Calculated properties

bcc-W(100) + 1 F adatom/cell, 161 Å² surface cell; r2SCAN + Boltzmann transport (remark: this method missed its lab check; the bare face reconstructs in this cell); 1 - p (0 for a specular surface) 0.560; thickness-normalized surface resistivity contribution, Δρ·t per surface, thick film 10.89 μΩ cm nm; per-defect diffuse scattering cross section 21.4 Å²; Δ(ρt) relative to the clean surface, per defect per nm² 4.16 μΩ cm nm
low-density amorphous InGaZnO4 (5.24 g/cm³), Zn atom (neighbours O at 1.86 and 1.97 Å; H at 1.57 Å; nearest metal Ga at 2.99 Å; 1.57 Å from the defect) at an O vacancy holding one H (charge -1; as H on metal; the missing O was bonded to 1 In and 2 Zn; nearest metals In at 1.7 Å, Zn at 1.8 Å, Zn at 1.9 Å, Zn at 2.5 Å and Zn at 3.2 Å); LAK ΔSCF on r2SCAN geometries (remark: not checked against measurements; a learned potential made the glass; metals trap two of the electrons, and in HSE06 such forms are almost never as stable as charge +1; without the cell's charged background, about 0.2 eV higher per unit of positive charge); ΔEB(Zn 2p) with respect to the pristine-film Zn average 0.54 eV
gaseous RuI2(CO)3, name: tricarbonyldiiodoruthenium; ωB97M-V//ωB97X-D3(BJ); r.m.s. radius of the attached electron's orbital in the geometry-optimised anion 2.0 angstrom
pristine (010) facet of Pnma NiSi (smallest lattice constant b), C atom (in C4F6, which has no bond to the surface; bonded to F and 2 C; one of 2 alike) of reacted octafluorocyclobutane (split into C4F6 (with no bond to the surface) and 2 × F (on Si)), coverage 0.89 per nm²; r2SCAN ΔSCF on r2SCAN+rVV10 geometries (remark: not checked against measurements; the thin slab distorts; the surface is metastable, as it has a lower form; other products may be lower; a charge-transfer final state, so the main line may lie higher); core-level C 1s binding-energy shift (relative to C bonded to 2 F and 2 C in gaseous C4F8, after adding the adsorbate-free surface's work function) -4.85 eV; final-state (screening) part of the C 1s shift (relative to C bonded to 2 F and 2 C in gaseous C4F8, after adding the adsorbate-free surface's work function) -2.87 eV
isolated neutral Ni–Pd atom pair, lowest electronic state found, relative to the separate atoms; scalar-relativistic CCSD(T) (remark: not checked against measurements); interaction potential at an internuclear distance of 0.3 Å 8178.5 eV; interaction potential at an internuclear distance of 0.35 Å 5494.0 eV; interaction potential at an internuclear distance of 0.4 Å 3809.3 eV; interaction potential at an internuclear distance of 0.45 Å 2732.2 eV; interaction potential at an internuclear distance of 0.5 Å 2003.7 eV; interaction potential at an internuclear distance of 0.6 Å 1045.4 eV
the gas-phase reaction Hf(CH3)2Cp2 + Si(O)(OSiH3)2 → Hf(OSi(OSiH3)2(cyclo[CHCHCHCHCH]))(CH3)2Cp, second reactant: a molecular model of a silanone, which is an Si=O; surface modeled: silica; r2SCAN-D4//ωB97X-D3(BJ) (remark: not checked against measurements); enthalpy change of the reaction at 298 K -235.9 kJ mol⁻¹
clean Pt(111), tricarbonyl(trimethylenemethane)ruthenium adsorbed on a full inhibitor layer of butanethiol (bound by BuSH → C4H9S* + ½ H2; 5.4 per nm²), less one molecule per cell,, 1.67 nm² cell; rev-vdW-DF2//r2SCAN+rVV10 (remark: not checked against measurements); molecular adsorption energy (negative if bound) -0.52 eV
initially bare bixbyite In2O3(111), after replacing 5.1 O per nm² by S, 1.78 nm² cell; RPBE//r2SCAN+rVV10; ΔE_vac vs. the unmodified surface (referenced to the potential deep in the slab) 0.78 eV
TaCl5 adsorbed on bare MgO(100), coverage 0.71 per nm², intact; RPBE-D3//r2SCAN+rVV10 (remark: not checked against measurements; a bond of the surface opens); ΔE_ads (negative means binding) -2.59 eV
reaction Si2* → 2 Si* on Ni-terminated δ-Ni2Si(100) (axes b < a < c); optB88-vdW//rev-vdW-DF2 (remark: the same calculation in rev-vdW-DF2 missed its lab check; the saddle has no imaginary mode on a rigid slab); transition-state energy relative to the adsorbed reactant 0.34 eV
polar orthorhombic Pca2₁ HfO2 with Al on an Hf site paired with a vacant O site at the 180° domain wall on (010), with the tetragonal pattern reversed and the polar layers in register, which is locally Pbca, charge +1, defect at (0, 0, 0) and (-0.25, -0.25, 0.25) of the non-polar parent's cell, 3-fold O site, one defect per 53 Å² of wall, wall moving with oxygen crossing the cation plane; HSE06 on r2SCAN+rVV10 geometries (remark: not checked against measurements); total barrier to moving the same area of domain wall with no defect present 0.930 eV
As-substituted Si (Fd-3m, dopant site fraction 3.12%, dopant density 1.5×10²¹ cm⁻³), periodic array of neutral dopants, at the undoped r2SCAN lattice, no spin-orbit coupling; LAK on r2SCAN geometries (remark: the same calculation in HSE06 missed its lab check); theoretical change in Eg with doping (host-like valence edge to host-like conduction edge) -0.013 eV
Al_3 supported on single-layer h-BN, lowest form found, unreacted with the surface; DFT (PBEsol) (remark: the same calculation in r2SCAN+rVV10 missed its lab check); energy gain per atom on clustering of isolated adatoms (positive if clustering is favorable) 1.21 eV; energy to remove one atom from the cluster as an isolated adatom 2.11 eV; excess energy per atom relative to the bulk metal 2.24 eV; average energy per atom needed to remove all atoms of the cluster from the surface to vacuum as free atoms 1.57 eV
a-InZnO (In:Zn = 1:3), Zn atom (bonded to 3 O; 3.93 Å from the defect) at interstitial H (charge +1; as a hydroxyl; nearest metals Zn at 2.5 Å, Zn at 2.5 Å, Zn at 2.6 Å, Zn at 2.6 Å and Zn at 2.6 Å); LAK on r2SCAN geometries (remark: such values missed their lab check; a learned potential made the glass; includes a lasting rearrangement of the glass); ⁶⁷Zn quadrupole coupling C_Q (eQV_zz/h) 48.4 MHz
atomic Al on the Al-terminated RuAl(100) surface, 1.07 nm² cell; rev-vdW-DF2; electron work function at a surface coverage of 0.9 nm⁻² 3.91 eV; average net Bader charge on each adsorbate at 0.9 nm^-2 -0.22 e; electron work function at a surface coverage of 13.0 nm⁻² 4.33 eV; average net Bader charge on each adsorbate at 13.0 nm^-2 0.00 e
clean silicon (001) surface with a 2×1 reconstruction, reaction SiH2Cl2(g) → SiHCl2* + H* (dissociative adsorption; SiHCl2 goes to the As atom and H to the Si atom) at the two atoms of one dimer (bare Si and bare As), 2.36 nm² cell; rev-vdW-DF2//r2SCAN+rVV10 (remark: r2SCAN+rVV10 missed its lab check on barriers); transition-state energy relative to the adsorbed state 0.69 eV; TS energy vs. separated reactants 0.23 eV; Ea,rev 1.40 eV; overall activation energy, largest rise from any state to a later one 0.69 eV
vacancy-compensated ZB AlN (2.08% of cation sites and 2.08% of N sites vacant), stress-free, Al47N47 cell; HSE06 on r2SCAN+rVV10 geometries (remark: not checked against measurements); energy relative to the wurtzite phase 68.4 meV per formula unit
gas-phase dissociative ionization e⁻ + Ta(NtBu)(NH2) → Ta(NtBu) + NH2⁺ + 2 e⁻; B2GP-PLYP-D3(BJ)//ωB97X-D3(BJ) (remark: not checked against measurements; spin-contaminated); minimum energy thermochemically required for the reaction at 0 K 15.10 eV
L12 AlZr3, (111) top surface, current along [10-1], single crystal with fully diffuse surfaces; r2SCAN + a Boltzmann size-effect model (remark: not checked against measurements; its bulk resistivity comes from a calculation that missed its lab check); thin-film resistivity at 295 K and 5 nm thickness 47.8 micro-ohm cm; thin-film resistivity at 295 K and 10 nm thickness 41.8 micro-ohm cm; thin-film resistivity at 295 K and 20 nm thickness 38.7 micro-ohm cm
amorphous In-Ga-Zn oxide (In:Ga:Zn = 2:2:1), H atom (of a hydroxyl; nearest O at 0.988 and 1.71 Å; its O has In at 2.17 Å (which has 6 O), In at 2.24 Å (6 O), In at 2.28 Å (6 O)) at interstitial H (charge +1; as a hydroxyl; nearest metals In at 2.3 Å, Ga at 2.6 Å, In at 2.6 Å, In at 2.7 Å and Ga at 2.9 Å); HSE06 on r2SCAN geometries (remark: such values missed their lab check, which had only other elements; a learned potential made the glass); ²H quadrupole coupling constant C_Q 0.225 MHz; EFG asymmetry parameter η 0.04
In-doped zinc-blende GaN (33.3% of cations replaced), stress-free, one quasi-random Ga32In16N48 cell; r2SCAN+rVV10 (remark: not checked against measurements); energy relative to the wurtzite phase 11.8 meV per formula unit
an adlayer of CO on Si-terminated NbSi2(10-12), 1.53 nm² cell; RPBE//rev-vdW-DF2 (remark: not checked against measurements); average adsorption energy per adsorbate at a coverage of 9.8 nm⁻² (negative if bound) -0.41 eV; average adsorption energy per adsorbate at a coverage of 11.7 nm⁻² (negative if bound) -0.29 eV
reaction NiCp(NO)* + H* → Ni(NO)* + CpH* on Al/Ni-terminated NiAl(110); RPBE//rev-vdW-DF2 (remark: this method puts whole depositions too far uphill); energy change of the surface reaction, each species adsorbed on its own 1.11 eV
Si dangling bond (three O back bonds) near the interface of SiO2 with the polar faces of 4H-SiC, 4.6 Å into the amorphous SiO2 from interface 1, the Si face, (0001), of 4H-SiC against SiO2, total charge 0, reaction: Si• + NH3 → Si-NH2 + H; HISS (remark: one path at one site in one model; the bonds that change differ from those named; not checked against measurements); Ea,rev 0.76 eV